We ran MVS on ThCr2Si2-type NpCo2Si2 (remark: not the ground state; doubtful) and found that its N(E) within ~0.2 eV of E_F is 0.984 states/eV per atom, its spin polarization near the Fermi level is 22.68 % and its largest on-site spin moment is 3.169 μ_B.